full-Heusler TaRu2Al; r2SCAN+rVV10; density of states N(E) averaged over approximately EF ± 0.2 eV: 0.016 states/eV per atom; VRH shear modulus G: 152.1 GPa; modulus of elasticity (Hill average): 383.1 GPa; elastic constant C11: 478.5 GPa; elastic constant C12: 159.3 GPa; elastic constant C44: 147.2 GPa
orthorhombic CrGaF5 [Immm, orthorhombic], ε_biax = +4.5% in the (010) plane; PBE; density of states N(E) averaged over approximately EF ± 0.2 eV: 0.166 states/eV per atom; spin polarization ratio near the Fermi energy: 100 %; largest atomic spin magnetic moment: 3.753 μB
monoclinic PtNiGeSi [Pm, monoclinic], under 15 GPa; SCAN; density of states N(E) averaged over approximately EF ± 0.2 eV: 0.289 states/eV per atom
orthorhombic VNbO4 [Cmmm, orthorhombic]; LDA; density of states N(E) averaged over approximately EF ± 0.2 eV: 0.605 states/eV per atom; spin polarization ratio near the Fermi energy: 78.83 %; largest atomic spin magnetic moment: 1.170 μB
cubic Li2AuGe [F-43m, cubic]; PBEsol; density of states N(E) averaged over approximately EF ± 0.2 eV: 0.254 states/eV per atom; average vF: 9.861 10⁵ m/s
CdSbSnBr [Pmmn], +1.5% uniaxial strain along [010]; r2SCAN; density of states N(E) averaged over approximately EF ± 0.2 eV: 0.241 states/eV per atom
ScTi3C4 [Cmmm], +1.5% biaxial strain in the (010) plane; PBEsol; density of states N(E) averaged over approximately EF ± 0.2 eV: 0.277 states/eV per atom; E(ε) − E(0): 7.360 meV atom⁻¹; mean in-plane stress σ∥ (positive = tensile): 7.587 GPa
MnFe3 [R-3m], +1% biaxial strain in the (11-20) plane; AM05; density of states N(E) averaged over approximately EF ± 0.2 eV: 1.229 states/eV per atom; average vF: 2.533 10⁵ m/s; spin polarization ratio near the Fermi energy: 53.84 %; largest atomic spin magnetic moment: 2.082 μB
NbTiSi4 [F222], at 2.5 GPa; r2SCAN+rVV10; density of states N(E) averaged over approximately EF ± 0.2 eV: 0.241 states/eV per atom
tetragonal TaIrCo2 [P4/mmm, tetragonal]; PBE; density of states N(E) averaged over approximately EF ± 0.2 eV: 0.816 states/eV per atom; average vF: 3.020 10⁵ m/s
tetragonal Nb2Cr2CN [P4mm, tetragonal], ε_biax = -0.75% in the (001) plane; SCAN; density of states N(E) averaged over approximately EF ± 0.2 eV: 0.377 states/eV per atom
AuCu3-type NdPt3; PBEsol; density of states N(E) averaged over approximately EF ± 0.2 eV: 2.073 states/eV per atom; average vF: 1.235 10⁵ m/s; spin polarization ratio near the Fermi energy: 75.73 %; largest atomic spin magnetic moment: 2.693 μB